DFT results

## 4H-type TbScO₃, relaxed to zero stress, P31c symmetry
r2SCAN+rVV10 results
remark: not checked against measurements; the 4H hexagonal cell's phonons weren't tested
shortest unit-cell edge: 5.541 Å
middle value of the three lattice constants: 5.541 Å
length of the longest cell axis: 9.986 Å
formula unit volume V_fu: 66.37 Å3
maximum ionic displacement relative to the ideal sites: 1.13 Å

## α-PbO2-type TiO2 with 2 N for O and 1 O vacancy in 16 formula units, lowest arrangement found, stress-free, space group P1
r2SCAN+rVV10 results
remark: not checked against measurements; the α-PbO2-type cell's phonons weren't tested
shortest unit-cell edge: 4.550 Å
middle value of the three lattice constants: 4.908 Å
length of the longest cell axis: 5.505 Å
formula unit volume V_fu: 30.73 Å3
maximum ionic displacement relative to the ideal sites: 0.35 Å

## Ge-substituted anatase TiO₂ (7 Ge on Ti sites per 8 formula units), one SQS supercell relaxed to zero stress, P4̄2m symmetry
r2SCAN+rVV10 results
remark: not checked against measurements
shortest unit-cell edge: 3.708 Å
middle value of the three lattice constants: 3.708 Å
length of the longest cell axis: 9.132 Å
formula unit volume V_fu: 31.39 Å3
maximum ionic displacement relative to the ideal sites: 0.06 Å

## NdScO₃ ilmenite, relaxed to zero stress, R3̄ symmetry
r2SCAN+rVV10 results
remark: not checked against measurements; the ilmenite-type cell's phonons weren't tested
shortest unit-cell edge: 5.641 Å
middle value of the three lattice constants: 5.641 Å
length of the longest cell axis: 15.047 Å
formula unit volume V_fu: 69.10 Å3
maximum ionic displacement relative to the ideal sites: 0.10 Å

## brookite TiO2 with 2 Pb for Ti and 2 O vacancies in 8 formula units, minimum-energy configuration among those examined, symmetry P21, at zero applied stress
r2SCAN+rVV10 results
remark: not checked against measurements; the brookite cell is probably only metastable; the brookite cell is partly reconstructed; the brookite cell's phonons weren't tested
shortest unit-cell edge: 5.226 Å
middle value of the three lattice constants: 5.431 Å
length of the longest cell axis: 10.038 Å
formula unit volume V_fu: 35.61 Å3
maximum ionic displacement relative to the ideal sites: 0.99 Å

## 8-formula-unit cell of α-PbO₂-phase TiO₂ containing 1 La and 1 Sb in place of Ti atoms, minimum-energy configuration among those examined, symmetry C2, at zero applied stress
r2SCAN+rVV10 results
remark: not checked against measurements; the α-PbO2-type cell is partly reconstructed; the α-PbO2-type cell's phonons weren't tested
shortest unit-cell edge: 4.628 Å
middle value of the three lattice constants: 5.057 Å
length of the longest cell axis: 5.609 Å
formula unit volume V_fu: 32.75 Å3
maximum ionic displacement relative to the ideal sites: 0.79 Å

## brookite TiO2 with 2 Al for Ti and 2 Ta for Ti in 8 formula units, minimum-energy configuration among those examined, symmetry P1, at zero applied stress
r2SCAN+rVV10 results
remark: not checked against measurements; the brookite cell's phonons weren't tested
shortest unit-cell edge: 5.124 Å
middle value of the three lattice constants: 5.426 Å
length of the longest cell axis: 9.155 Å
formula unit volume V_fu: 31.82 Å3
maximum ionic displacement relative to the ideal sites: 0.15 Å

## α-PbO2-type TiO2 with 4 Al for Ti and 2 O vacancies in 12 formula units, most stable of the configurations tested, unstressed P1̄ structure
r2SCAN+rVV10 results
remark: not checked against measurements; the α-PbO2-type cell is probably only metastable; the α-PbO2-type cell's phonons weren't tested
shortest unit-cell edge: 4.494 Å
middle value of the three lattice constants: 4.886 Å
length of the longest cell axis: 5.436 Å
formula unit volume V_fu: 29.75 Å3
maximum ionic displacement relative to the ideal sites: 0.56 Å

## anatase TiO2 with 4 In for Ti and 4 Ta for Ti in 8 formula units, lowest arrangement found, stress-free, space group P2/c
r2SCAN+rVV10 results
remark: not checked against measurements
shortest unit-cell edge: 3.959 Å
middle value of the three lattice constants: 3.959 Å
length of the longest cell axis: 10.507 Å
formula unit volume V_fu: 41.16 Å3
maximum ionic displacement relative to the ideal sites: 0.14 Å

## 8-formula-unit cell of α-PbO₂-phase TiO₂ containing 4 Sc and 4 Sb in place of Ti atoms, most stable of the configurations tested, unstressed P2/c structure
r2SCAN+rVV10 results
remark: not checked against measurements; the α-PbO2-type cell's phonons weren't tested
shortest unit-cell edge: 4.775 Å
middle value of the three lattice constants: 5.167 Å
length of the longest cell axis: 5.641 Å
formula unit volume V_fu: 34.76 Å3
maximum ionic displacement relative to the ideal sites: 0.14 Å

## brookite TiO2 with 2 B for Ti and 1 O vacancy in 16 formula units, lowest arrangement found, stress-free, space group P1
r2SCAN+rVV10 results
remark: not checked against measurements; the brookite cell's phonons weren't tested
shortest unit-cell edge: 5.112 Å
middle value of the three lattice constants: 5.464 Å
length of the longest cell axis: 9.167 Å
formula unit volume V_fu: 32.01 Å3
maximum ionic displacement relative to the ideal sites: 1.19 Å

## TiO₂ (anatase, 8 f.u.) with 2 of the Ti sites occupied by Sr and 2 of the O sites vacant, most stable of the configurations tested, unstressed P1̄ structure
r2SCAN+rVV10 results
remark: not checked against measurements; the anatase cell is probably only metastable; the anatase cell is partly reconstructed
shortest unit-cell edge: 3.695 Å
middle value of the three lattice constants: 3.913 Å
length of the longest cell axis: 10.850 Å
formula unit volume V_fu: 38.93 Å3
maximum ionic displacement relative to the ideal sites: 1.41 Å